Calculated properties

AlSiCN (space group P3m1), -1.5% biaxial strain in the (11-20) plane; r²SCAN; lowest optical phonon frequency at Γ (imaginary shown as negative): 257.2 cm^-1; Tr(κL)/3 at 300 K: 341.6 W/m·K; basal-plane (⊥ c) lattice thermal conductivity at T = 300 K: 381.8 W/m·K; κL,c(300 K): 261.1 W/m·K; average lattice thermal conductivity of the isotopically pure crystal at 300 K: 353.6 W/m·K
AlInGaBAs4 (space group Pm), at 3 GPa; GGA-PBEsol; lowest optical phonon frequency at Γ (imaginary shown as negative): 46.12 cm^-1
NbCoIrSi2 (space group I-4m2); HSE12 (remark: doubtful: the cells may be in different spin or electronic states, so their differences needn't come from the stated change); lowest optical phonon frequency at Γ (imaginary shown as negative): 99.03 cm^-1
Cu2ZnSnSeTe3 (space group Cm), +3% biaxial strain in the (001) plane, other dimensions held; PET-OMat-S (machine-learned potential); lowest optical phonon frequency at Γ (imaginary shown as negative): 53.48 cm^-1
MgZn₃Se₃Te (space group Pmm2); GGA-PBEsol; lowest optical phonon frequency at Γ (imaginary shown as negative): 46.93 cm^-1
RhPdZnAl (space group P4mm), under 3 GPa pressure; HSE; lowest optical phonon frequency at Γ (imaginary shown as negative): 127.7 cm^-1
CrGa (space group Cmcm); GGA-PBEsol; lowest optical phonon frequency at Γ (imaginary shown as negative): 55.53 cm^-1
MgZn₂Cl₆ (space group C2/m); r²SCAN+D3(BJ); lowest optical phonon frequency at Γ (imaginary shown as negative): 63.62 cm^-1
CdGa₂Te₂Se₂ (space group C2); PET-OMat-S (machine-learned potential); lowest optical phonon frequency at Γ (imaginary shown as negative): 50.61 cm^-1
Cs3Au2I (space group Immm); PET-OMat-S (machine-learned potential); lowest optical phonon frequency at Γ (imaginary shown as negative): 26.68 cm^-1
Ba₃OS₂ (space group P3̄m1); MACE-MPA-0 (machine-learned potential); lowest optical phonon frequency at Γ (imaginary shown as negative): 45.40 cm^-1
Li2HgSiS2Se2 (space group C2); GGA-PBEsol; lowest optical phonon frequency at Γ (imaginary shown as negative): 46.75 cm^-1; mean electronic dielectric constant ε∞: 6.346; orientationally averaged refractive index in the long-wavelength limit: 2.519
K₄ZnSb₂ (space group R3̄m); r²SCAN; lowest optical phonon frequency at Γ (imaginary shown as negative): 25.85 cm^-1
GeBi₂Se₄ (space group R3̄m), under 0.5 GPa pressure; LDA; lowest optical phonon frequency at Γ (imaginary shown as negative): 37.33 cm^-1
Cs₂GeCl₅I (space group I4mm), biaxially strained by -0.75% in the (110) plane; GGA-PBEsol; lowest optical phonon frequency at Γ (imaginary shown as negative): 35.67 cm^-1
GaAlBAs₃ (space group Imm2); HSE; lowest optical phonon frequency at Γ (imaginary shown as negative): 84.33 cm^-1
CaP3 (space group C2/m); HSE; lowest optical phonon frequency at Γ (imaginary shown as negative): 68.38 cm^-1
W₃Zn₂CdAl₆ (space group Fmmm); r²SCAN; lowest optical phonon frequency at Γ (imaginary shown as negative): 75.94 cm^-1
Au3NbSeTe3 (space group R3m); GGA-PBEsol; lowest optical phonon frequency at Γ (imaginary shown as negative): 36.89 cm^-1
Na₃TaSe₄ (space group I4̄2m); r²SCAN; lowest optical phonon frequency at Γ (imaginary shown as negative): 34.05 cm^-1; mean electronic dielectric constant ε∞: 3.594; orientationally averaged refractive index in the long-wavelength limit: 1.896; optical anisotropy Δn (ne − no): -0.015
Hf₂TiTe₆ (space group C2/m); r²SCAN+rVV10; lowest optical phonon frequency at Γ (imaginary shown as negative): 44.30 cm^-1
Cs₂RbTlPd₂S₄ (space group Cm), applied [001]–[010] shear of +3.38%; r²SCAN; lowest optical phonon frequency at Γ (imaginary shown as negative): 34.14 cm^-1; mean electronic dielectric constant ε∞: 6.234; orientationally averaged refractive index in the long-wavelength limit: 2.497
Mo2TiSi3 (space group Amm2), +1.5% uniaxial strain along [010], other dimensions held; r²SCAN; lowest optical phonon frequency at Γ (imaginary shown as negative): 112.9 cm^-1
WMo₂Cr (space group F4̄3m), biaxially strained by -2.25% in the (001) plane; GGA-PBEsol; lowest optical phonon frequency at Γ (imaginary shown as negative): 180.2 cm^-1
InAl₂N₃ (space group Cmc2₁); GGA-PBEsol; lowest optical phonon frequency at Γ (imaginary shown as negative): 126.3 cm^-1; Tr(κL)/3 at 300 K: 59.60 W/m·K; average lattice thermal conductivity of the isotopically pure crystal at 300 K: 59.80 W/m·K
PbSn₄SeTe₄ (space group I4/mmm); PET-MAD-S 1.6 (machine-learned potential); lowest optical phonon frequency at Γ (imaginary shown as negative): -31.82 cm^-1
Ca₈SnGeP₂ (space group I4/mmm), under 3 GPa pressure; r²SCAN; lowest optical phonon frequency at Γ (imaginary shown as negative): 79.56 cm^-1
CdZnHg2STe3 (space group Amm2); rev-vdW-DF2; lowest optical phonon frequency at Γ (imaginary shown as negative): -95.07 cm^-1
strontium disulfide (space group Immm); MACE-MPA-0 (machine-learned potential); lowest optical phonon frequency at Γ (imaginary shown as negative): 107.0 cm^-1
Cu₃NCl₂I (space group Pm); MACE-MPA-0 (machine-learned potential); lowest optical phonon frequency at Γ (imaginary shown as negative): 42.66 cm^-1
SnCdTe₂ (space group P3m1); rVV10; lowest optical phonon frequency at Γ (imaginary shown as negative): 10.68 cm^-1
RbBiSeTe (space group R3m); r²SCAN; lowest optical phonon frequency at Γ (imaginary shown as negative): 49.09 cm^-1; Tr(κL)/3 at 300 K: 1.178 W/m·K; basal-plane (⊥ c) lattice thermal conductivity at T = 300 K: 1.279 W/m·K; κL,c(300 K): 0.977 W/m·K; average lattice thermal conductivity of the isotopically pure crystal at 300 K: 1.180 W/m·K